In₂AuNi₂ (P3m1), neutral V_Ni (next to 4 Au, 4 In and 3 Ni), 30-atom simulation cell, with respect to the elemental phases
functional: HSE06
remark: doubtful: it includes the strain energy of another functional's geometry
energy of formation: 0.49 eV

Rh₂MnTeO₈ (P2/m), neutral Heᵢ, 24-atom simulation cell, with respect to the elemental phases
functional: r2SCAN
energy of formation: 1.84 eV

NpOSe (P4/nmm), neutral V_O, 24-atom simulation cell, with respect to the elemental phases
functional: PBEsol
remark: doubtful
energy of formation: 4.83 eV

Ti2FePt2CuAl2 (P-4m2), neutral Cu-on-Fe antisite, 32-atom cell, from the pure elements
functional: mBEEF
remark: doubtful: it includes the strain energy of another functional's geometry
energy of formation: 0.25 eV

Ti₃NbO₈ (Pmm2), neutral V_Ti (site 2 of 3), 24-atom simulation cell, with respect to the elemental phases
functional: HSE06
remark: doubtful: it includes the strain energy of another functional's geometry
energy of formation: 12.67 eV

AlNiTi₂ (I4/mmm), neutral Al_Ni, 32-atom simulation cell, with respect to the elemental phases
functional: optPBE-vdW
remark: doubtful: it includes the strain energy of another functional's geometry
energy of formation: 0.88 eV

InPdLa (P31m), neutral V_Pd (next to 6 In and 3 La), 27-atom simulation cell, with respect to the elemental phases
functional: PBEsol
energy of formation: 1.90 eV

TlKRb₂I₄ (P2/m), neutral V_I (next to 1 K, 3 Rb and 2 Tl), 32-atom simulation cell, with respect to the elemental phases
functional: r2SCAN+D3(BJ)
remark: doubtful: it includes the strain energy of another functional's geometry
energy of formation: 3.75 eV

rock-salt LaS (Fm3̄m), neutral V_S, 32-atom supercell, S-rich conditions
functional: r2SCAN
energy of formation: 5.29 eV

Mo3Pt2Cu3 (P-4m2), neutral Mo-on-Cu antisite (next to 4 Cu, 4 Mo and 4 Pt), 32-atom cell, from the pure elements
functional: r2SCAN
energy of formation: -0.22 eV

GaRuSr₄O₈ (Cmmm), neutral V_Sr (site 2 of 2), 28-atom simulation cell, with respect to the elemental phases
functional: r2SCAN+D3(BJ)-ATM
remark: not the ground state
energy of formation: 8.35 eV

Ti₃Zr₅N₄ (Pmm2), neutral Ti_Zr (site 3 of 4), 36-atom simulation cell, with respect to the elemental phases
functional: r2SCAN
energy of formation: -0.11 eV

Ga₂Co₃Ge (Cmmm), neutral V_Co (next to 6 Co, 4 Ga and 4 Ge), 24-atom simulation cell, with respect to the elemental phases
functional: HSE06
remark: doubtful: it includes the strain energy of another functional's geometry
energy of formation: 0.57 eV

Pd₃SbO₈ (R3̄m), neutral Oᵢ, 24-atom simulation cell, with respect to the elemental phases
functional: r2SCAN
energy of formation: 1.42 eV

Ni₆LaSi₄ (P6̄m2), neutral V_Ni (12-fold site), 33-atom simulation cell, with respect to the elemental phases
functional: PBEsol
energy of formation: 1.66 eV

ReTe₂, neutral V_Te (site 1 of 4) in a sheet, 36-atom supercell, Te-rich conditions
functional: LDA
remark: doubtful: it includes the strain energy of another functional's geometry
energy of formation: 3.03 eV

CsRbNa2Se2 (P4mm), neutral Na interstitial, 24-atom cell, from the pure elements
functional: LDA
remark: doubtful: it includes the strain energy of another functional's geometry
energy of formation: 1.38 eV

FeCl₄ (Cmmm), neutral V_Cl (1-fold site), 40-atom supercell, Fe-rich conditions
functional: rVV10
energy of formation: -0.32 eV

Y3Ir2Ga9 (C2/m), neutral Ir vacancy, 28-atom cell, from the pure elements
functional: MACE-MPA-0 (machine-learned potential)
energy of formation: 1.17 eV

B₄P₃Sb (Amm2), neutral Sbᵢ, 64-atom simulation cell, with respect to the elemental phases
functional: r2SCAN+rVV10
remark: doubtful: a label or description may not fit the structure that was computed
energy of formation: 7.12 eV

Zn₄Mg₂S₃Se₃ (Pm), neutral V_Se (site 2 of 3), 24-atom simulation cell, with respect to the elemental phases
functional: PET-OMAD-S (machine-learned potential)
energy of formation: 3.58 eV

Sn₂O₃ (C2/m), neutral V_Sn (3-fold site), 30-atom supercell, O-rich conditions
functional: BLYP
remark: doubtful: it includes the strain energy of another functional's geometry
energy of formation: -0.33 eV

HfZr2S4Se2 (P-3m1), neutral Se-on-S antisite (next to 3 Zr), 36-atom cell, from the pure elements
functional: HSE06+D3(BJ)
remark: doubtful: it includes the strain energy of another functional's geometry
energy of formation: 0.47 eV

AlZr₄As (P4/mcc), neutral Nᵢ, 24-atom simulation cell, with respect to the elemental phases
functional: r2SCAN
energy of formation: -1.87 eV

Ti₂HfSiO₈ (P2/m), neutral Si_Ti, 48-atom simulation cell, with respect to the elemental phases
functional: r2SCAN+rVV10
energy of formation: 1.95 eV

Pb4SSe3 (Imm2), neutral Se vacancy (site 1 of 2), 32-atom cell, from the pure elements
functional: SevenNet-l3i5 (machine-learned potential)
energy of formation: 1.91 eV

Al₃MgBa₂Ge₄ (P4̄m2), neutral V_Al (4-fold site), 30-atom simulation cell, with respect to the elemental phases
functional: MS-PBEl
remark: doubtful: it includes the strain energy of another functional's geometry
energy of formation: -0.39 eV

InCuCa (P31m), neutral Cu_In, 27-atom simulation cell, with respect to the elemental phases
functional: MACE-MPA-0 (machine-learned potential)
energy of formation: 0.91 eV

PtWNb₆ (I4/mmm), neutral Nb_Pt, 32-atom simulation cell, with respect to the elemental phases
functional: PET-MAD-S 1.6 (machine-learned potential)
energy of formation: 0.89 eV

Fe₃VTa₂ (R3̄m), neutral Ta_V, 24-atom simulation cell, with respect to the elemental phases
functional: PET-OMat-S (machine-learned potential)
energy of formation: 0.71 eV

HfTiS4 (P21/m), neutral S vacancy (next to 2 Hf and 1 Ti), 36-atom cell, from the pure elements
functional: PET-OMat-S+D3(BJ) (machine-learned potential)
energy of formation: 2.59 eV

Ga3NAs2 (C2221), neutral As vacancy (site 2 of 2), 24-atom cell, from the pure elements
functional: r2SCAN+D4
remark: doubtful: it includes the strain energy of another functional's geometry
energy of formation: 2.84 eV